Within PET-OMat-S (machine-learned potential), Mn3Co5Ni2 in P4mm (remark: not the ground state) is found to have a Hill shear modulus of 94.96 GPa, an isotropic Young's modulus in the Voigt–Reuss–Hill (VRH) scheme of 217.3 GPa, a C11 of 236.5 GPa, a C12 of -29.84 GPa, a C13 of 79.35 GPa and a C33 of 206.3 GPa.
Fe4Pd4Ni in I4/mmm was studied in r2SCAN+rVV10, where its mean density of states in a window of roughly ±0.2 eV centred on E_F equals 0.797 states/eV per atom, its spin polarization near E_F equals -68.44 % and its maximum spin magnetic moment on a single atom equals 3.227 μB.
A Mo_Zr center in Zr2Zn3In3 in No. 47 (1 in 8) was studied in DFT-r2SCAN, where its a-axis length equals 4.224 angstrom, its lattice constant b equals 4.225 angstrom, its c equals 8.391 angstrom, its average distance from the impurity site to the 12 nearest atoms equals 2.934 angstrom and its change in cell volume per atom equals -1.567 %.
A (010) slab of YAu6Al in No. 12 (6.5 Å film) was studied in DFT-HSE06, where its vacuum work function equals 4.44 eV.
A (010) slab of Pt5AgZn6 in No. 65 (12.0 Å film) was studied in WC, where its mean density of states in a window of roughly ±0.2 eV centred on E_F equals 0.340 states/eV per atom.
MnNi2Zn in No. 225 was studied in DFT-HSE06, where its computed band gap equals 0.00 eV.
Within DFT-HSE06, the (100) surface of Pt7SnSb2 in I4/mmm (4.0 Å film) (remark: doubtful: it includes the strain energy of another functional's geometry) is found to have an E_surf of 1.35 J/m^2.
Within r2SCAN+D3(BJ), a Cd_Bi center (site 2 of 2) in Bi2O2ClBr in No. 99 (1 in 8) is found to have an a-axis length of 3.876 angstrom, a c of 7.799 angstrom, an average distance from the impurity site to the 4 nearest atoms of 2.379 angstrom and a change in cell volume per atom of -1.073 %.